Calculated properties

Within HSE06 on r2SCAN+rVV10 geometries, a 180° wall with an (010) wall plane in the polar o-phase (Pca2_1) of ZrO₂ (locally Pbca wall with reversed tetragonal pattern and polar layers in register, biaxial strain +1% across the polar axis) (remark: not checked against measurements) is found to have a computed VBM–CBM gap (of a single domain, on the supercell's k-mesh) of 5.5 eV, a computed VBM–CBM gap (with the walls, on the supercell's k-mesh) of 5.4 eV, an E_VBM − E_VBM(single domain) of -0.01 eV and a conduction band minimum relative to that of a single domain of -0.11 eV.
a 4-atom In cluster on Ru(0001), with a quarter layer of O in hcp hollows (2×2) (lowest form found, unreacted with the surface) was studied in GGA-PBEsol (remark: the same calculation in r2SCAN+rVV10 missed its lab check), where its E_b/n relative to isolated adatoms (positive = attractive) equals 0.11 eV, its detachment energy of one atom to an isolated adatom equals -0.01 eV, its binding energy per atom relative to free atoms (positive = bound) equals 3.21 eV and its energy to split into supported clusters of 2 and 2 atoms equals 0.01 eV.
Within HSE06-D3(BJ)//r2SCAN+rVV10, the etch step (*Ge)GeF3 + HCl(g) → *GeH + GeClF3(g) (HCl breaking the last Ge-Ge back bond; once the site has reacted with 2 HF) on H-Ge(100) surface (2×1, 1 H on each dimer atom) (computational cell spanning 1.28 nm² in the surface plane) (remark: r2SCAN+rVV10 missed its lab check on barriers; a better way to the gas may need less; other bonds change too) is found to have an overall activation energy (maximum energy rise from any state to any later state, desorption included) of 1.85 eV.
One Cl2 molecule in a-SiO₂ with a low mass density was studied in r2SCAN on r2SCAN+rVV10 geometries (remark: not checked against measurements; the glass is a bond-switching model), where its incorporation energy at the lowest-energy site (relative to the isolated gas species, negative if bound, median of 5 supercells) equals -0.20 eV.
The complex formed by a missing titanium atom and a missing oxygen atom (VTi–VO) in tetragonal TiSrO₃ (charge -1, spin 1/2, on the O site with 4 Sr and 2 Ti at a mean 2.49 Å, about C1 symmetry, nucleus: Sr with 11 O at 2.49 to 2.92 Å, 2.49 Å from the atom with the most spin) was studied in r2SCAN on HSE06 geometries (remark: this charge is never the stable one; some of the distortion may be the host's own; the isotropic part lacks core polarization), where its a_iso(⁸⁷Sr) equals 4.40 MHz and its ⁸⁷Sr anisotropic hyperfine coupling b (A∥ = a + 2b) equals -0.24 MHz.
A Zn atom (neighbours O at 1.89, 1.94, 2.11 and 2.13 Å; nearest metal Ga at 2.73 Å; 3.78 Å from the defect) at an O vacancy (charge +2; the missing O was bonded to 2 Ga and 1 Zn; nearest metals Ga at 1.9 Å, Zn at 1.9 Å, Ga at 2.0 Å, Zn at 3.2 Å and Zn at 3.3 Å) in amorphous InGaZnO4 (cooled at 3 K/ps) was studied in LAK ΔSCF on r2SCAN geometries (remark: not checked against measurements; a learned potential made the glass; without the cell's charged background, about 0.2 eV higher per unit of positive charge), where its XPS chemical shift ΔE_b of the Zn 2p level relative to its mean in the defect-free film equals 0.78 eV.
an isolated slab with 6 metal-atom layers built from bulk P21/c HfO₂ in the (111) orientation (unpassivated) was studied in r2SCAN+rVV10 (remark: not checked against measurements), where its cation Bader charge averaged over cation layer 1 on both sides (layer 1 = outermost) equals 2.62 e, its cation Bader charge averaged over cation layer 2 on both sides (layer 1 = outermost) equals 2.65 e and its cation Bader charge averaged over cation layer 3 on both sides (layer 1 = outermost) equals 2.65 e.
Bis(cyclopentadienyl)dihydridomolybdenum adsorbed on a full inhibitor layer of (dimethylamino)trimethylsilane (bound by SiMe3(NMe2) + H* → SiC3H9* + C2H7N; 2.7 per nm²), less one molecule per cell, on amorphous Al₂O₃ with 7.2 OH/nm² (supercell area 1.11 nm², p_gas = 10 Pa) was studied in transition-state theory on optB88-vdW//r2SCAN+rVV10 (remark: not checked against measurements; one patch of a glass that a learned potential made; the slab has a lower form; with estimated vibrations), where its log10 θ_eq of the intact molecule at 250 °C, neglecting reactions equals -3.5.
Within rev-vdW-DF2, an ordered monolayer of the carboxylic acid C9H18O2 (R-COOH → RCOO* + ½ H2, R = octyl) on pristine TiN(100) (surface density 3.2 molecules per nm², 2 in each cell) (remark: not checked against measurements) is found to have an energy of reaction per attached molecule starting from the unfunctionalised substrate and the gas (negative if downhill) of -2.75 eV, a reaction energy per unit area relative to the uncoated surface and gas-phase molecules (negative = favorable) of -8.8 eV/nm² and a WF of the uncoated surface of 3.19 eV.
Within r2SCAN with HSE06 band edges, an aluminum-for-silicon substitution (AlSi) in 3C-SiC (remark: this method missed its lab check) is found to have a maximum stable charge state of 0.00 e and a lowest thermodynamically stable charge state of -1 e.
Within HSE06 on r2SCAN geometries, an O atom (bonded to 4 In at 2.17 to 2.28 Å) in amorphous InGaZnO_x (In/Ga/Zn molar ratio 10/1/1) (defect-free, melt-quenched sample 1) (remark: such values missed their lab check; a learned potential made the glass) is found to have a ¹⁷O QCC (C_Q) of -1.43 MHz.
Within LDA, polar orthorhombic (Pca21) Hf₀.₅Zr₀.₅O₂ with Ga on 6.25% of the cation sites and compensating vacancies on 1.56% of the O sites ((001) film, +1% biaxial strain, Hf₁₅Zr₁₅Ga₂O₆₃ SQS cell, homogeneous polarization switching via the tetragonal phase) (remark: not checked against measurements; the tetragonal structure is distorted) is found to have a polarization switching barrier of 43.7 meV per formula unit, an E_reversed − E_initial (dopants fixed in place) of 33.9 meV per formula unit and a spontaneous polarisation along c, taken as half the switched charge of 45.2 μC/cm².
An O atom (bonded to 3 Ga; 2.97 Å from the defect) at interstitial H (charge +1; as a hydroxyl; nearest metals Ga at 2.4 Å, Ga at 2.6 Å, In at 2.6 Å, Ga at 2.8 Å and Ga at 2.9 Å) in amorphous InGaZnO_x (In/Ga/Zn molar ratio 1/4/1) was studied in r²SCAN (remark: such values missed their lab check; a learned potential made the glass; includes a lasting rearrangement of the glass), where its ¹⁷O QCC (C_Q) equals 4.76 MHz and its electric field gradient asymmetry parameter equals 0.43.
An In atom (bonded to 6 O; 3.77 Å from the defect) at an O vacancy holding one H (charge +1; as H on metal; the missing O was bonded to 2 In and 1 Ga; nearest metals In at 2.1 Å, In at 2.1 Å, Ga at 2.8 Å, Zn at 3.7 Å and Ga at 3.9 Å) in amorphous InGaZnO_x (In/Ga/Zn molar ratio 2/1/1) was studied in r²SCAN (remark: such values missed their lab check, which had only other elements; a learned potential made the glass; includes a lasting rearrangement of the glass), where its ¹¹⁵In NMR quadrupolar coupling parameter C_Q equals 152 MHz and its electric field gradient asymmetry parameter equals 0.52.
A surface Si atom (bonded to 3 Si, and to N of the adsorbate; 0.4 Å below the adsorbate-free surface's top heavy atom; one of 2 alike) beside intact adsorbed N2O on adsorbate-free Si(100) with buckled Si-Si dimers in a p(2×2) arrangement (surface coverage 0.85 nm⁻²) was studied in r2SCAN+rVV10 (remark: at best metastable, as a reacted form is lower), where its lower end of the Si–Si bond-length range equals 2.33 angstrom, its upper end of the Si–Si bond-length range equals 2.34 angstrom and its substrate–adsorbate bond distance d(Si–N) equals 1.80 angstrom.
Within GGA-PBEsol, the Σ11 (77-1)/(-5-57)[1-10] asymmetric tilt grain boundary in diamond-cubic C (remark: not checked against measurements; a lower structure may exist) is found to have an interfacial energy of the grain boundary of 3.255 J/m^2.
Within transition-state theory on PBE0-D3(BJ) on r2SCAN+rVV10 geometries, one H2O molecule in borophosphosilicate glass (Si₂₈B₆P₄O₇₅, B:P:Si = 3:2:14) (remark: not checked against measurements; the glass is a bond-switching model; may hold only below about 10^2 Pa; uncertain by an order of magnitude or more; a real film may be far more permeable; in some cells a lower path may be missing) is found to have a base-10 logarithm of the dilute-gas permeability P in mol/(m s Pa) at 25 °C, median across 5 cells of -19.2.
Sb on Ga's site in wurtzite GaN [P63mc] (with the pure elements as reservoirs) was studied in r2SCAN with HSE06 band edges (remark: not checked against measurements), where its defect formation energy at mid-gap equals 3.02 eV and its stable charge state q at midgap E_F equals 2 e.
The reaction HfCp(OMe)3 → C8H13HfO3* + H* (by C-H scission; HfCp(OMe)3 = (cyclopentadienyl)trimethoxohafnium) on clean Mo(110) (cell footprint 1.12 nm²) was studied in r2SCAN+rVV10, where its Bader charge on the reacting C atom in the transition state equals -0.47 e and its Bader charge on the reacting H atom in the transition state equals -0.13 e.
Within r2SCAN+rVV10//rev-vdW-DF2, the reaction CuO(Cp)* → Cu(Cp)* + O* on Cu(111) (remark: this method puts whole depositions too far uphill) is found to have a ΔE_r (each adsorbed species calculated separately) of 0.05 eV.
SiH₄(a) → SiH₃(a) + H(a) on Si-terminated t-MoSi₂(112) predosed to a coverage of 7.3 O atoms/nm² (1.24 nm² of surface per periodic cell) was studied in optB88-vdW//rev-vdW-DF2 (remark: the same calculation in rev-vdW-DF2 missed its lab check on clean surfaces' barriers; the layer has a lower arrangement that the search missed; the surface itself rearranges; counts from the reactant's rearranged layer; may include a further rebuilding of the surface), where its transition-state level on the energy profile, with the gas-phase reactant as zero equals 0.34 eV.
Randomly placed Si vacancies in NiSi2 [Fm-3m] (12.1 per 100 lattice sites, or 18% of the Si sites, atoms at rest, averaged over directions) was studied in r2SCAN + Kubo-Greenwood on PBEsol geometries (remark: not checked against measurements; not fully relaxed), where its residual electrical resistivity equals 131 μΩ cm and its ρ_res/c (c = defect concentration) equals 11 μΩ cm per % of sites.
Within r2SCAN+rVV10 on rescaled rev-vdW-DF2 geometries, subsurface interstitial H under the Ni/Si-terminated NiSi(111) surface (axes b < a < c, 1.3 H atoms/nm², most stable site 2.15 to 4.3 Å deep) (remark: the same calculation in rev-vdW-DF2 missed its lab check on pure metals) is found to have a dissociative absorption energy of gaseous H₂ per H atom (negative for exothermic uptake) of 0.84 eV and a relative energy vs. surface H of 1.61 eV.
Within TASK on r2SCAN geometries, Se-doped InP (F-43m, 6.25% of P sites substituted, 1.2×10²¹ cm⁻³) (periodic impurity array (q = 0), undoped r2SCAN+rVV10 latt. params., w/o SOC) (remark: not checked against measurements; the sampled k-points may miss some valleys) is found to have a Fermi level position with respect to the conduction band edge (E_F − E_c) of 0.871 eV.